Pt$_2$Sb in No. 12 was studied in r2SCAN, where its principal component of the electric field gradient at the antimony site equals 5.48 ×10²¹ V/m², its quadrupole asymmetry parameter for antimony equals 0.10, its Sb quadrupolar coupling constant C$_Q$ (absolute value) equals 71.9 MHz and its position of the highest-frequency peak in the antimony NQR spectrum equals 21.5 MHz.